## HgCd2Cl6 [P-1], (001) surface, against: Si
band alignment (HSE06, as a correction to r²SCAN+rVV10) results
ΔEc vs Si (HSE06): -0.12 eV
HSE06 hole injection barrier from silicon: 3.05 eV
HSE06 limiting injection barrier from Si: -0.12 eV